Simulation summary

Task: estimate the r2SCAN result for PbFeBa₂S₆ (P4/mmm).
Answer: reflectance at 589 nm 39.96 %, optical extinction coefficient at a wavelength of 589 nm 1.959, 193 nm refractive index 1.809 and optical extinction coefficient at a wavelength of 193 nm 1.481

Task: estimate the mBEEF result for Cr₃Ge (Pm-3n).
Answer: reflectance at 589 nm 66.56 %, 589 nm refractive index 4.384, optical extinction coefficient at a wavelength of 589 nm 4.843, 193 nm refractive index 1.699 and optical extinction coefficient at a wavelength of 193 nm 2.039

Q: What does MS-B86bl give for AlB₂Sb₃ (P6₃mc)?
A: The reflectance at 589 nm is 36.75 %, the 589 nm refractive index is 4.052, the optical extinction coefficient at a wavelength of 589 nm is 0.323, the 193 nm refractive index is 1.170 and the optical extinction coefficient at a wavelength of 193 nm is 2.686.

Q: What does PBEsol give for Au5Al2 (C2/c) (on the lattice of Cd5Al2)?
A: The reflectance at 589 nm is 76.94 %, the 589 nm refractive index is 1.417, the optical extinction coefficient at a wavelength of 589 nm is 4.328, the 193 nm refractive index is 1.230 and the optical extinction coefficient at a wavelength of 193 nm is 1.575.